{"compound": "4H-SiC", "space_group": "P63mc", "system": "Ga_Si–Cl_C complex, 4H polytype, charge +1, spin 1/2, on the hexagonal site of C and the hexagonal site of Si, about Cs symmetry, nucleus: Si with 4 C at 1.89 to 1.91 Å and 1 Si at 2.63 Å, 2.63 Å from the atom with the most spin", "method": "DFT-HSE06", "remark": "the isotropic part lacks core polarization", "eigenvalue of A(²⁹Si) closest to zero [MHz]": 1.94, "middle principal silicon-29 HFC value by magnitude [MHz]": 5.79, "silicon-29 hyperfine interaction along the principal axis of strongest coupling [MHz]": 5.82}